Simulation summary

With Boltzmann transport at a constant relaxation time (r2SCAN's bands fitted to HSE06's, with spin-orbit coupling), we obtain for TlGaTeS (space group Fmmm) (temperature: 900, bands: hse06) an intrinsic (undoped) thermoelectric power at 900 K of -23 μV/K.
Calculations on PbSn3Se4 (space group P21/m) (temperature: 900, bands: hse06) with Boltzmann transport at a constant relaxation time (r2SCAN's bands fitted to HSE06's, with spin-orbit coupling) yield an intrinsic (undoped) thermoelectric power at 900 K of -224 μV/K.